DFT results

According to r²SCAN+U, Fe2O3 in C2, no. 5 has an E_compound − E_competing phases of 46 meV atom⁻¹.
According to PBE, TiMo4B15 in R3m has an E_compound − E_competing phases of 60 meV atom⁻¹ and a total DOS at the Fermi energy of 0.24 per eV per atom.